Calculated properties

TlAgTe [Pnma] by r²SCAN → electronic contribution to the dielectric constant from r2SCAN 14.72
tetragonal Ca2Eu2In2N [I41/amd] by r²SCAN → B0 46 GPa
SrCu3Si2 [P6/mmm], (20-21) surface by r²SCAN → vacuum work function 3.05 eV
cubic NiSbY [F-43m] by r²SCAN → B0 98 GPa
monoclinic SSb [P21/c], (11-2)-oriented surface by r2SCAN+rVV10 → surface energy γ 0.21 J/m2
monoclinic HgNa2SiTe4 [C2], (100)-oriented surface by r2SCAN+rVV10 → surface energy γ 0.27 J/m2
tetragonal InPt5Si [P4/mmm] by r²SCAN → B0 221 GPa
MgV4O10 [P-1] by r2SCAN+U → atomic volume 12.6 Å^3/atom
trigonal Bi4GeSe7 [P-3m1] by r2SCAN+rVV10 → formation energy from the elements -0.39 eV per atom
cubic GeHfNi2 [Fm-3m] by r²SCAN → shear modulus G 22 GPa, E-modulus 64 GPa
triclinic Lu4O12Zr3 [P-1] by the study of doping limits (r2SCAN, against HSE06's band edges) → CBM energy minus n-type Fermi-level pinning energy 0.96 eV, p-type pinning level E_pin − E_VBM 2.09 eV
triclinic Fe8HfSe15 [P1], (010)-oriented surface by r²SCAN → surface energy γ 0.24 J/m2
orthorhombic N12Sc24SiZn12 [Amm2], without spin polarization by r²SCAN → calculated band-gap energy 0.00 eV
monoclinic BrLuO3Ti [C2/m] by HSE06 → optical permittivity ε_opt 4.30, min ω_opt(Γ) 78 cm^-1, highest Γ-point phonon frequency including LO–TO splitting 814 cm^-1
cubic O6Sc3Ti [Ia-3] by r2SCAN+rVV10 → atomic volume 11.6 Å^3/atom
norsethite barium magnesium carbonate [R-3c] by r²SCAN → magnetization M 0.00 μB/atom
monoclinic BiSb7Te12 [C2/m], Co_i by the study of a defect (r2SCAN+rVV10, against HSE06's band edges) → formation energy of the defect with the Fermi level at mid-gap, under growth conditions that favour it 1.59 eV, energy to form the interstitial from its elemental reservoir at a mid-gap Fermi level 1.25 eV
hexagonal B2Fe5Ni3Y2 [P6mm] by r²SCAN → formation energy from the elements -0.29 eV per atom
monoclinic Ag8GaLa7O16 [Cm] by B3LYP → optical permittivity ε_opt 4.07, min ω_opt(Γ) 29 cm^-1, highest Γ-point phonon frequency including LO–TO splitting 639 cm^-1
rhombohedral F6PdZn [R-3], (01-12)-oriented surface by band alignment in G0W0 (on r2SCAN's bands) → electron affinity χ of the lowest-energy surface from G_0W_0 6.56 eV
In6WO12 [R-3] by HSE06 → calculated band-gap energy 3.71 eV
monoclinic AlO32P8Sb7 [Cm] by G0W0 with spin-orbit coupling → calculated band-gap energy 5.96 eV
tetragonal NpO4Rb2 [I4/mmm] by r2SCAN+U → formation energy from the elements -2.65 eV per atom
tetragonal Al2GeN4Zn [I-42m] by the study of doping limits (r2SCAN, against HSE06's band edges) → CBM energy minus n-type Fermi-level pinning energy 1.15 eV, p-type pinning level E_pin − E_VBM 2.06 eV